DFT results

Ni$_{2}$MgO$_{3}$ [No. 160] / r²SCAN+U / net magnetization 0.00 μ_B/atom
SnGaTi$_{2}$C [No. 160] / DFT (r2SCAN) / net magnetization 0.00 μ_B/atom
Y$_{2}$Te$_{2}$S [No. 166] / rev-vdW-DF2 / net magnetization 0.00 μ_B/atom
Ni$_{4}$CsGe$_{3}$ [No. 123] / r²SCAN+rVV10 / net magnetization 0.00 μ_B/atom
ScZr2Ta3C6 [C2/m] / DFT (r2SCAN) / net magnetization 0.00 μ_B/atom
Ga$_{2}$Cs$_{3}$SiAsTe$_{5}$ [No. 2] / r²SCAN+rVV10 / net magnetization 0.00 μ_B/atom
Ti3VReCoO [I41md] / DFT (r2SCAN) (remark: the magnetic order is undecided) / net magnetization 0.12 μ_B/atom
Ir$_{8}$Bi$_{3}$Sr$_{9}$O$_{36}$ [No. 146] / DFT (r2SCAN) / net magnetization 0.00 μ_B/atom